Simulation summary

YPt4 (Imma) by DFT-r2SCAN -> shear modulus G 53.4 GPa, elastic modulus (E) 147 GPa, Poisson's ratio ν 0.37, density 16.8 g/cm³, bulk modulus under hydrostatic loading 188 GPa, universal anisotropy index (5G_V/G_R + K_V/K_R − 6) 0.87
BaN2Br2 (P-3m1) by r2SCAN+rVV10 -> N quadrupolar coupling constant C_Q (absolute value) 5.30 MHz, highest NQR transition frequency for N 3.97 MHz, EFG tensor eigenvalue V_zz for Br -3.75 ×10²¹ V/m², Br quadrupolar asymmetry parameter η_Q 0.00, Br quadrupolar coupling constant C_Q (absolute value) 28.0 MHz, highest NQR transition frequency for Br 14.0 MHz
AgIn5Te8 (P-42m, #111) by r2SCAN+rVV10 -> shear modulus G 14.4 GPa, elastic modulus (E) 37.1 GPa, Poisson's ratio ν 0.29, density 5.78 g/cm³, bulk modulus under hydrostatic loading 29.3 GPa, universal anisotropy index (5G_V/G_R + K_V/K_R − 6) 1.1
AgPdAuO4 (Imma, #74) by DFT-r2SCAN -> number of electrons in occupied 2p states per O atom 4.9, occupied O 2p band centre relative to the VBM -4.27 eV
ScZr2Ir (Immm, #71) by DFT-r2SCAN -> absorption cross section per particle volume (C_abs/V) for a small sphere immersed in water, 400 to 700 nm 15 μm²/μm³, absorption cross section per particle volume (C_abs/V) for a small sphere immersed in water, 700 to 1350 nm 4.9 μm²/μm³
BiCuP2Se6 (R-3, #148) by r2SCAN+rVV10 -> Pugh's ratio B/G 1.90, longitudinal wave velocity 2.97 km s⁻¹, shear wave velocity 1.65 km s⁻¹, Debye sound velocity v_D 1.84 km s⁻¹, Debye temperature θ_D 187 K, lower limit of lattice thermal conductivity 0.41 W/mK
V5Mo4Co (P4/mmm, #123) by DFT-r2SCAN -> L* (CIELAB colour) 81, colour parameter a* 1, CIELAB b* 1, C* (CIELAB color) 2
NbPt (Pmma) by DFT-r2SCAN -> average QTAIM atomic volume of Nb 13.2 Å3, average QTAIM atomic volume of Pt 19.3 Å3